{"formula": "Li3 Se4 V1", "sg": "Imm2, No. 44", "xc": "PBEsol", "net magnetic moment [μB per atom]": 0.06}
{"formula": "Au4 Hf1 Zn1", "sg": "F-43m, No. 216", "xc": "OFR2", "density of states within about 0.2 eV of the Fermi level [states/eV per atom]": 0.401}
{"formula": "Lu1 Na2 Sc1 Te4", "sg": "P2/m, No. 10", "xc": "mBEEF", "remark": "doubtful", "mean electron effective mass [electron masses]": 0.65}
{"formula": "ferroelectric LiTaO3", "sg": "R3c", "xc": "r²SCAN", "remark": "doubtful", "hole mass (harmonic mean over directions) [m_e]": 1.838}